Computed values

GGA-PBE gives Ga4AsSb3 (space group Cmmm) a V/N of 23.0 A^3/atom. GGA-PBEsol gives GaAl5P6 (space group No. 8) (+1% (100) biaxial strain) a V/N of 20.6 A^3/atom.